Crystal	Symmetry	Method	Mass per unit volume [g/cm³]	Energy relative to the most stable decomposition products [meV per atom]	E_coh per atom [eV atom⁻¹]	Density of states at the Fermi level [per eV per atom]
tetragonal In2SbS	P4/mmm, tetragonal	r2SCAN+rVV10	6.40	108	3.14	0.30